{"compound": "LiAgCrO4", "space_group": "I-4", "method": "evGW@r²SCAN", "onset of strong absorption (10 per μm) [eV]": 5.625, "reflectance at 589 nm [%]": 9.561, "refractive index at 589 nm": 1.895, "extinction coefficient at 589 nm": 0.000, "refractive index at 193 nm": 1.823, "extinction coefficient at 193 nm": 1.320}
{"compound": "CdN3TaZn", "space_group": "Cm", "method": "r²SCAN", "onset of strong absorption (10 per μm) [eV]": 3.304, "reflectance at 589 nm [%]": 21.71, "refractive index at 589 nm": 2.745, "extinction coefficient at 589 nm": 0.000, "refractive index at 193 nm": 2.329, "extinction coefficient at 193 nm": 1.713}
{"compound": "CaO3Sb", "space_group": "R-3", "method": "LAK", "onset of strong absorption (10 per μm) [eV]": 2.812, "reflectance at 589 nm [%]": 16.95, "refractive index at 589 nm": 2.400, "extinction coefficient at 589 nm": 0.000, "refractive index at 193 nm": 2.024, "extinction coefficient at 193 nm": 1.050}
{"compound": "CdNb2O6", "space_group": "C2/m", "system": "(001) plane strained biaxially by -1.2%", "method": "PBEsol", "onset of strong absorption (10 per μm) [eV]": 4.159, "reflectance at 589 nm [%]": 15.72, "refractive index at 589 nm": 2.314, "extinction coefficient at 589 nm": 0.000, "refractive index at 193 nm": 1.835, "extinction coefficient at 193 nm": 1.359}